{"formula": "AuAl₂", "sg": "Fm3̄m", "case": "freestanding 2.97-nm-thick (110)-oriented thin film, number of atomic layers N = 14", "xc": "PBEsol on rescaled r2SCAN geometries", "density of states at the Fermi level [states/(eV atom)]": 0.340}
{"formula": "reaction SiCl4* → SiCl3* + Cl* on Si-terminated PtSi(011) (axes b < a < c) precovered with 3.8 CH2CHCH2 per nm²", "case": "surface cell area 1.58 nm²", "xc": "RPBE//rev-vdW-DF2", "remark": "the barrier may be too high, as the path starts above the reactants' lowest state; the barrier may be too low, as DFT didn't follow the whole path", "energy of the transition state relative to the gas-phase reactant [eV]": 1.18}
{"formula": "WC-type TaN", "case": "V_{Ta}-mediated Re_{Ta} diffusion, path: the lowest for long-range travel within one plane", "xc": "DFT (PBEsol)", "remark": "not checked against measurements", "migration barrier [eV]": 3.71}
{"formula": "β-Si3N4(0001) with 6.0 NH2 and 6.0 NH per nm²", "case": "Si atom (in Cl2H3N2Si; bonded to N and 2 Cl, and to N of the surface) of the adsorbed product of the step N-SiCl3* + N2H4 → N-SiCl2(NHNH2)* + HCl (earlier: SiCl4 binds at N-H and loses Cl as HCl), coverage 0.67 per nm²", "xc": "HSE06 ΔSCF on r2SCAN+rVV10 geometries", "remark": "its lab check passed, but had no case like this; the product may have lower forms", "core-level Si 2p3/2 binding energy (from the vacuum level of the adsorbate-free surface, calibrated to one measured line) [eV]": 106.79, "core-level Si 2p3/2 binding-energy shift (relative to the substrate's own line) [eV]": 2.11}